Relaxed structures from a DFT study of O on C's site next to Ti on Si's site in SiC (P63mc); 4H polytype, on the C site with 4 Si at 1.88 to 1.90 Å and the Si site with 4 C at 1.88 to 1.89 Å

They can include metastable forms, forms that only their symmetry keeps from distorting, and reference structures, such as a clean host or a free molecule. Many lattices were held, and may come from another functional. Learned potentials proposed many of the starting structures, and made any amorphous part.

A supercell with the defect (79 C, 1 O, 79 Si and 1 Ti atoms), relaxed in r2SCAN:
160
Lattice="-6.1558 10.6622 0 7.6948 -2.6655 -10.0772 -12.3116 -5.3311 0" pbc="T T T"
Si -0.002 -5.331 -10.071
Si -1.534 -2.663 -10.072
Si 1.55 -2.671 -10.07
Si -3.077 -0.003 -10.07
Si 0.002 0.013 -10.069
Si 1.57 2.665 -10.071
Si 0.03 5.347 -10.066
Si -1.4 2.693 -9.954
Si -2.984 5.433 -9.957
C -6.154 -5.327 -8.198
C -3.073 -5.328 -8.195
C -7.688 -2.661 -8.195
C -4.61 -2.661 -8.194
C -1.535 -2.662 -8.186
C 1.541 -2.664 -8.185
C 4.621 -2.661 -8.194
C -9.225 0.004 -8.195
C -6.144 0.008 -8.205
C -3.073 0.005 -8.186
C 0.002 0.003 -8.183
C 3.073 0.004 -8.2
C -10.766 2.668 -8.193
C -7.682 2.672 -8.205
C -4.574 2.691 -8.218
C 1.553 2.666 -8.182
C -6.151 5.335 -8.187
C 0.011 5.336 -8.181
C -1.486 2.658 -8.113
C -3.058 5.377 -8.116
Si -4.613 -6.217 -7.569
Si -3.076 -3.552 -7.56
Si -0.001 -3.555 -7.554
Si -6.151 -3.548 -7.569
Si -7.683 -0.879 -7.568
Si -4.613 -0.883 -7.561
Si -1.541 -0.887 -7.552
Si 1.536 -0.888 -7.561
Si 4.609 -0.887 -7.583
Si -9.22 1.782 -7.567
Si -6.113 1.801 -7.601
Si -3.079 1.792 -7.563
Si 3.09 1.78 -7.56
Si -7.69 4.443 -7.562
Si -4.607 4.434 -7.564
Si 1.552 4.445 -7.553
Si 0.006 7.116 -7.557
Si 0.032 1.766 -7.515
Si -1.519 4.453 -7.518
Si -3.076 7.138 -7.523
C -7.727 -6.236 -5.71
C -9.232 -3.556 -5.667
C -6.161 -3.559 -5.678
C -3.082 -3.555 -5.666
C -10.771 -0.889 -5.66
C -7.693 -0.885 -5.674
C -4.621 -0.892 -5.666
C -1.544 -0.891 -5.658
C 1.524 -0.892 -5.669
C -12.314 1.778 -5.664
C -9.23 1.777 -5.674
C -6.154 1.778 -5.678
C -3.074 1.773 -5.657
C -10.781 4.44 -5.678
C -7.701 4.442 -5.666
C -4.621 4.446 -5.659
C -6.162 7.107 -5.66
C 0.012 1.771 -5.635
C -1.536 4.445 -5.638
C -3.088 7.114 -5.645
Si -6.194 -5.353 -5.103
Si -7.692 -2.661 -5.054
Si 3.064 -0.008 -5.06
Si -10.768 2.665 -5.053
Si -1.549 7.995 -5.05
Si -10.765 -2.666 -5.029
Si -4.622 -2.674 -5.043
Si -1.545 -2.669 -5.036
Si -12.307 0.003 -5.03
Si -9.229 0.002 -5.044
Si -6.156 0.003 -5.045
Si -3.083 -0.003 -5.038
Si -0.006 -0.006 -5.03
Si -7.692 2.665 -5.046
Si -4.618 2.664 -5.046
Si -1.538 2.661 -5.03
Si -9.245 5.333 -5.042
Si -6.161 5.328 -5.04
Si -3.086 5.331 -5.033
Si -4.628 7.998 -5.034
C -12.421 5.266 -3.256
C -9.269 -5.344 -3.175
C -7.697 -2.661 -3.167
C -4.629 -2.689 -3.152
C -9.233 0 -3.155
C -13.876 2.643 -3.169
C -10.768 2.661 -3.167
C -4.624 2.659 -3.151
C -10.771 -2.666 -3.144
C -12.311 0 -3.146
C -6.161 -0.011 -3.145
C -3.089 -0.014 -3.147
C -0.014 -0.007 -3.146
C -7.705 2.666 -3.146
C -1.542 2.661 -3.144
C -9.26 5.332 -3.15
C -6.172 5.328 -3.148
C -3.09 5.322 -3.148
C -7.705 7.99 -3.142
C -4.632 7.991 -3.149
Si -7.747 -4.44 -2.571
Si -12.333 3.505 -2.568
Si -10.906 6.143 -2.622
Si -10.788 -4.446 -2.522
Si -12.311 -1.778 -2.518
Si -9.23 -1.775 -2.52
Si -6.148 -1.798 -2.517
Si -3.092 -1.795 -2.517
Si -13.861 0.876 -2.521
Si -10.768 0.888 -2.52
Si -7.696 0.887 -2.522
Si -4.624 0.882 -2.522
Si -1.548 0.882 -2.519
Si -15.401 3.547 -2.53
Si -3.085 3.547 -2.521
Si -9.246 3.57 -2.517
Si -6.162 3.551 -2.523
Si -7.715 6.215 -2.516
Si -4.627 6.214 -2.52
Si -6.164 8.881 -2.515
C -12.307 3.441 -0.694
C -13.945 6.277 -0.696
C -10.782 -4.442 -0.629
C -12.303 -1.772 -0.626
C -9.224 -1.761 -0.625
C -6.109 -1.832 -0.608
C -13.854 0.876 -0.629
C -10.754 0.888 -0.625
C -7.69 0.891 -0.622
C -4.616 0.885 -0.625
C -1.534 0.898 -0.625
C -3.08 3.549 -0.627
C -15.387 3.553 -0.637
C -9.255 3.62 -0.607
C -6.157 3.558 -0.626
C -7.652 6.234 -0.614
C -4.604 6.221 -0.626
C -9.2 8.91 -0.617
C -6.143 8.892 -0.623
Ti -12.179 5.406 -0.376
O -10.37 6.449 -0.11
Si -12.31 -5.324 -0.002
Si -13.845 -2.658 -0.006
Si -10.765 -2.663 -0.005
Si -12.305 0.006 -0.005
Si -3.065 0.022 -0.001
Si -16.919 2.667 -0.004
Si -13.852 2.658 -0.014
Si -4.62 2.665 -0.006
Si -15.394 5.33 -0.014
Si -3.072 5.325 -0.004
